Computed values

## scandium gallium silicide Sc2GaSi (space group P2_1/m)
r²SCAN results
λ at the reflectance dip: 660 nm
R_min at the reflectivity dip: 41 %